Task: estimate the r2SCAN result for YNbC2 in P6_3/mmc, hexagonal.
Answer: energy of formation -0.50 eV/atom

Task: estimate the r2SCAN result for Y3FeO6 in Amm2, orthorhombic.
Answer: largest atomic moment 3.63 μB, magnetisation 0.00 T and lead of parallel spins over the best other order -110 meV per magnetic atom

Task: estimate the r2SCAN result for LuScCm2O6 in C2/m, monoclinic.
Answer: density 10.26 g/cm³, energy above competing phases 69 meV/atom and cohesive energy 6.92 eV/atom

Q: What does r2SCAN give for Tl2Ni(PO4)(OH) in P21 (remark: the magnetic order is undecided)?
A: The largest atomic moment is 1.64 μB, the magnetisation is 0.15 T and the lead of parallel spins over the best other order is 0.0 meV per magnetic atom.